Crystal & Space group & Case & Method & Result \\
\hline
Rb4SSe & P4/mmm & - & r²SCAN & E$_f$ -1.2 eV atom⁻¹ \\
Ti$_2$CSi & P6$_3$/mmc & biaxially strained by +1% in the (0001) plane & HSE & cell volume per atom 13 Å³ per atom \\